DFT results

According to SCAN, BaSrHfTiO6 (space group Pmmm) (remark: doubtful: it includes the strain energy of another functional's geometry) has a formation energy from the elements of -3.6 eV atom⁻¹.